Simulation summary

HSE06 predicts that the neutral Va$_{Sr}$ defect (16-fold site) in Sr$_5$Al$_6$ (space group P$\bar{6}$m2) (33-atom simulation cell) has an average DOS within approximately ±0.4 eV of the Fermi level of 0.545 states/eV per atom.
vdW-DF2 predicts that the Zn$_{C}$ defect (2-fold site) in alpha-Mg$_2$C$_3$ (substitution level 1/24) (remark: doubtful: it includes the strain energy of another functional's geometry) has a substitution energy E$_{sub}$ of 4.3 eV.